Formula & Symmetry & Case & Method & Remark & Total spin-up minus spin-down population of the O atoms [electrons] & Total spin-up minus spin-down population of the Pb atoms [electrons] & Total spin-up minus spin-down population of the Si atoms [electrons] \\
\hline
alpha-quartz SiO2 & P3221 & Pb on Si's site, charge +1, spin 1/2, about C1 symmetry & HSE06 & HSE06, which gave the structure, may spread the hole too far & 1.02 & -0.01 & -0.02 \\